First-principles data

Crystal	Symmetry	Method	Elastic-constant Debye temperature TD [K]
tin niobium germanide (SnNbGe₂)	Pmc2₁	PBEsol	314.0